The (20-21) surface of β-Nb2N (P-31m) was studied in r2SCAN, where its workfunction equals 3.39 eV.

The (10-11) surface of Ca2GdO3 (P-3m1) was studied in r²SCAN+rVV10, where its workfunction equals 3.19 eV.

The (031) face of orthorhombic Nd$_3$Ir (Pnma) was studied in r2SCAN, where its workfunction equals 3.08 eV.

The (110) face of tetragonal YNiBN (P4/nmm) (non-spin-polarized) was studied in r²SCAN+rVV10, where its workfunction equals 3.18 eV.

The (110) face of orthorhombic VAl (Cmmm) was studied in r2SCAN, where its workfunction equals 4.14 eV.

The (10-11) surface of SrPd2Ag3 (P6/mmm) was studied in r2SCAN, where its workfunction equals 3.94 eV.

Within r²SCAN+rVV10, the (231) face of tetragonal RhIr$_4$ (I4/m) is found to have a workfunction of 5.24 eV.

The (21-30) surface of Ta2Mn3Ir (P63/mmc) was studied in r2SCAN, where its workfunction equals 4.07 eV.

The (100) surface of Ti3Ge2 (P4/mbm) was studied in r2SCAN, where its workfunction equals 3.80 eV.

Within r2SCAN, the (110) surface of Ti2V2Ru (I4/mmm) is found to have a workfunction of 4.58 eV.

The (111) face of orthorhombic HfB (Cmcm) was studied in r2SCAN, where its workfunction equals 3.88 eV.

Within r²SCAN+rVV10, the (210) face of tetragonal TiNbN$_2$ (P4/mmm) is found to have a workfunction of 3.10 eV.

Within r2SCAN, the (001) face of orthorhombic Sc$_3$Ag$_4$Al$_4$ (Immm) is found to have a workfunction of 3.53 eV.

Within r2SCAN, the (010) face of monoclinic Ti$_4$TaMo (C2/m) is found to have a workfunction of 4.43 eV.

Within r2SCAN, the (111) face of tetragonal NiPdGe (P4/nmm) (non-spin-polarized) is found to have a workfunction of 4.91 eV.

Within r2SCAN, the (0001) face of hexagonal YPd$_3$Ga$_2$ (P6$_3$/mmc) is found to have a workfunction of 4.44 eV.

The (112) face of tetragonal LaCuSb$_2$ (P4/nmm) was studied in r²SCAN+rVV10, where its workfunction equals 4.17 eV.

Within r²SCAN+rVV10, the (001) face of tetragonal SrNi$_2$As$_2$ (I4/mmm) (non-spin-polarized) is found to have a workfunction of 2.06 eV.

The (010) surface of Pr3P2 (C2/m) was studied in r²SCAN+D4, where its workfunction equals 2.23 eV.

Within r2SCAN, the (0001) face of CdI2-type HfTe$_2$ is found to have a workfunction of 4.81 eV.

The (112) face of orthorhombic Zr$_2$TiRh$_3$ (Immm) was studied in r2SCAN, where its workfunction equals 4.15 eV.

The (20-1) surface of Zr2TaTe6 (C2/m) was studied in r²SCAN+D4, where its workfunction equals 4.77 eV.

The (110) surface of ZrNbN2 (P4/mmm) was studied in r²SCAN+rVV10, where its workfunction equals 2.64 eV.

The (100) face of orthorhombic CaVO$_3$ was studied in PBEsol, where its workfunction equals 3.93 eV.